Calculated properties

[Stillinger-Weber (force field)] Cd3Zn3Te2S2Se2 in Cm, monoclinic: atomic volume = 26.0 Å^3/atom
[r²SCAN-L] SrCuGaSi2 in I-4m2, neutral Cu-on-Si antisite, 25-atom cell: DOS within ~0.4 eV of EF = 0.244 states/eV per atom
[PBEsol] 2H-NbS2 in P63/mmc, In substituting for Nb, 1 in 8 (remark: doubtful: it includes the strain energy of another functional's geometry): substitutional energy = 4.14 eV
[r2SCAN] Mn2Pd3Cu in P4/mmm (remark: not the ground state): DOS within ~0.4 eV of EF = 0.316 states/eV per atom, spin polarization near EF = -26.17 %, largest on-site spin moment = 4.141 μ_B
[PBEsol] MoPt4Ni3 in C2/m, neutral Ni vacancy (next to 4 Mo and 8 Pt), 32-atom cell (remark: doubtful: it relaxed to a cell whose proportions differ from the given one's by over 8%): DOS within ~0.4 eV of EF = 1.360 states/eV per atom, spin polarization near EF = -8.14 %, total magnetic moment per cell = 1.995 μ_B, largest on-site spin moment = 0.235 μ_B
[r2SCAN] MnRuP4 in P2/m, monoclinic: mean separation ⟨d⟩ between phosphorus and its 4 closest neighbors = 2.310 angstrom
[r²SCAN+SOC] Ca2Pt4Zn3Ga in P-4m2, tetragonal, neutral missing Pt atom (VPt) (site 2 of 3), 30-atom cell: DOS within ~0.4 eV of EF = 0.341 states/eV per atom
[GFN1-xTB (tight binding)] InAlGa3P3As2 in Cm, monoclinic: atomic volume = 23.0 Å^3/atom
[PET-MAD-S 1.6 (machine-learned potential)] Hf4BN3 in Pm-3m, cubic, neutral N interstitial (N_i), 32-atom cell, from the pure elements: E_f = 1.29 eV
[MS0] MgWPt2 in P4/mmm, tetragonal, neutral missing Mg atom (VMg), 32-atom cell, from the pure elements (remark: doubtful: it includes the strain energy of another functional's geometry): E_f = 1.88 eV
[r²SCAN+rVV10] Rh2Ni in Pmmn, orthorhombic, (001) surface plane, 15.5 Å film: computed band gap = 0.00 eV
[PBEsol] Hf2GaN in P6_3/mmc, hexagonal: elastic stiffness constant C33 = 269.5 GPa, elastic stiffness constant C44 = 122.8 GPa, Poisson's ratio (Hill) = 0.242, polycrystalline longitudinal elastic wave velocity vl = 5.087 km s⁻¹, speed of sound (shear waves, polycrystal) = 2.970 km s⁻¹, θD^el = 396.5 K